Computed values

alpha-MoO3 (space group Pnma), sheet, 2 layers by GLLB-SC → hole effective mass m_h* harmonically averaged over directions 1.368 m_e
ScInO3 (space group R-3) by DFT (PBEsol) → hole effective mass m_h* harmonically averaged over directions 1.800 m_e, isotropic shear modulus μ (Hill approximation) 72.29 GPa, Young's modulus E in the Hill approximation 190.8 GPa, elastic modulus C11 300.7 GPa, elastic modulus C12 156.6 GPa, elastic modulus C13 116.7 GPa
AgAs₂AuK₄ (space group C2/m, no. 12) by mBJ (remark: doubtful) → hole effective mass m_h* harmonically averaged over directions 2.694 m_e
Al₂GaInO₆ (space group R3, no. 146) by r2SCAN meta-GGA (remark: doubtful) → hole effective mass m_h* harmonically averaged over directions 1.922 m_e
MoS₆W₂ (space group Cm, no. 8) by r2SCAN+D3(BJ) → hole effective mass m_h* harmonically averaged over directions 0.778 m_e
Al2SeS (space group P63mc), sheet, 3 layers by DFT-LDA → hole effective mass m_h* harmonically averaged over directions 4.940 m_e
I₄Li₃Na (space group Pm-3m, no. 221) by DFT (PBE) (remark: doubtful) → hole effective mass m_h* harmonically averaged over directions 0.688 m_e
C₂GaV (space group P6₃mc, no. 186) by DFT (PBEsol) → hole effective mass m_h* harmonically averaged over directions 0.519 m_e, isotropic shear modulus μ (Hill approximation) 56.13 GPa, Young's modulus E in the Hill approximation 152.0 GPa, elastic modulus C11 274.0 GPa, elastic modulus C12 147.2 GPa
Ge₃S₅Se (space group C2, no. 5) by DFT (PBE) (remark: doubtful) → hole effective mass m_h* harmonically averaged over directions 2.321 m_e
CdHgS₄Zn₂ (space group Pm, no. 6) by DFT (PBEsol) → hole effective mass m_h* harmonically averaged over directions 0.256 m_e, isotropic shear modulus μ (Hill approximation) 23.17 GPa, Young's modulus E in the Hill approximation 62.34 GPa
β-Al₂O₅Ti by AM05+U → hole effective mass m_h* harmonically averaged over directions 1.057 m_e
In2SeS (space group P3m1), sheet, 3 layers by PBE+D3(BJ) → hole effective mass m_h* harmonically averaged over directions 1.988 m_e
CdH2O2 (space group P-3m1), sheet, 1 layer by rev-vdW-DF2 (remark: doubtful) → hole effective mass m_h* harmonically averaged over directions 1.304 m_e
OTl₂ (space group R-3m, no. 166), 2D sheet, 4 monolayers by LDA (VWN) → hole effective mass m_h* harmonically averaged over directions 0.197 m_e
AsHg₃ISSe₃ (space group P6₃mc, no. 186), 2D sheet, 1-layer by PBE+D3(BJ) → hole effective mass m_h* harmonically averaged over directions 0.517 m_e
ZrSiC2 (space group P63mc) by DFT (PBEsol) → hole effective mass m_h* harmonically averaged over directions 0.207 m_e, isotropic shear modulus μ (Hill approximation) 42.81 GPa, Young's modulus E in the Hill approximation 118.2 GPa, elastic modulus C11 272.8 GPa, elastic modulus C12 97.71 GPa
Ge₂Si₅Sn (space group Cm, no. 8) by DFT (PBEsol) (remark: doubtful: the gap is so narrow that the bands may be inverted) → hole effective mass m_h* harmonically averaged over directions 0.151 m_e
Li₂NbO₆Ta (space group R-3, no. 148) by AM05 → hole effective mass m_h* harmonically averaged over directions 1.792 m_e
Bi₂Sb₂SeTe₅ (space group Pm, no. 6) by vdW-DF-cx (remark: doubtful: the gap is so narrow that the bands may be inverted) → hole effective mass m_h* harmonically averaged over directions 0.065 m_e
Hf2SSe3 (space group C2/m) by PBE+D3(BJ) → hole effective mass m_h* harmonically averaged over directions 0.307 m_e
Cs₂NbO₆Sb (space group Fm-3m, no. 225) by DFT (PBEsol) (remark: doubtful) → hole effective mass m_h* harmonically averaged over directions 0.835 m_e
AgBr₄Cu₃ (space group P-43m, no. 215) by GFN1-xTB (tight binding) → hole effective mass m_h* harmonically averaged over directions 2.315 m_e, isotropic shear modulus μ (Hill approximation) 9.04 GPa, Young's modulus E in the Hill approximation 25.51 GPa, frequency of the highest optical mode at Γ in the computed cell 179.9 cm^-1, mixing energy relative to AgBr and CuBr in the F-43m structure -8.313 meV/atom, VRH Poisson's ratio 0.411
NbO₈Sc₂Ta (space group I-4, no. 82) by r2SCAN meta-GGA → hole effective mass m_h* harmonically averaged over directions 1.803 m_e
Al₄As₃B₄N₄P (space group P-6m2, no. 187) by mBJ (remark: doubtful: the gap is so narrow that the bands may be inverted) → hole effective mass m_h* harmonically averaged over directions 0.199 m_e